## In2Te5 in I4/m, -3% biaxial strain in the (001) plane
PET-OMAD-S (machine-learned potential) results
remark: without LO-TO splitting
top optical phonon: 191 cm⁻¹

## tetragonal Au4In2SnBi3Sb2 in I-42m
r2SCAN results
density: 10.43 g/cm³
mean distance to the nearest neighbour: 2.901 Å
lattice constant a: 6.846 Å
lattice constant c: 13.64 Å
mean distance from Sn to its 4 nearest neighbours: 2.804 Å
mean distance from Bi to its 4 nearest neighbours: 3.017 Å